Calculated properties

Task: estimate the PBEsol on r2SCAN+rVV10 geometries result for a self-supporting (011)-cut sheet of orthorhombic HfO₂ (polar space group Pmn2_1, No. 31) made up of 5 layers of cations (indexed on a 3.4 × 5.1 × 3.8 Å cell, 1×2 cell, with 1 × (O²⁻ added on the positive face and O²⁻ taken off on the negative face) per 87 Å² cell) (remark: not checked against measurements; it may have no barrier to the lower form; only metastable).
Answer: vacuum level at the polarization's positive face minus that at its negative face -0.49 eV

Q: What does LDA on r2SCAN+rVV10 geometries give for a free-standing (111) film of 5 cation layers cut from polar orthorhombic (Pca21) ZrO2 (polar axis c, at +1.5% biaxial strain, with 1 × (OH⁻ added on the positive face and H⁺ added on the negative face) per 47 Å² cell) (remark: not checked against measurements; sensitive to the arrangement of H)?
A: The vacuum level at the polarization's positive face minus that at its negative face is 0.48 eV.

Q: What does r2SCAN on r2SCAN+rVV10 geometries give for a free-standing (011) slab of polar orthorhombic (Pca21) Hf₀.₅Zr₀.₅O₂ with 8 cation layers (P ∥ c, alt. Hf/Zr planes, F⁻ ads. on (+) face, H⁺ ads. on (−) face, 1 each per 37 Å²) (remark: not checked against measurements; sensitive to the arrangement of H)?
A: The vacuum level at the polarization's positive face minus that at its negative face is 2.49 eV.